First-principles data

formula; case; theory; remark; theoretical change in the band gap on doping (between the host-like band edges) [eV]
S-site-doped 2H-WS₂ (P63/mmc) with an atomic ratio Cl/(S + Cl) of 1.56% (5.7×10²⁰ cm⁻³); bulk layered crystal, periodic array of neutral dopants, at the undoped r2SCAN+rVV10 lattice, site symmetry m, no spin-orbit coupling; TASK on r²SCAN+rVV10 geometries; "not checked against measurements; another form is close in energy, and other methods may prefer it; other states lie between the host-like edges"; -0.031